Computed values

| Crystal | System | Functional | Remark | q<sub>Bader</sub>(Bi) at the energy minimum [e] | Volume assigned to bismuth at rest by Bader partitioning of the charge density [Å³] | Magnetic moment of Bi at its equilibrium site [μ_B] | Nearest-neighbor distance of Bi in the relaxed structure [Å] |
|---|---|---|---|---|---|---|---|
| Bi interstitial in a-Ru<sub>70</sub>Ta<sub>30</sub> | largest interstitial voids as initial sites, relaxed, arithmetic mean over sites | r2SCAN | a learned potential made the glass | 0.02 | 19.4 | 0 | 2.64 |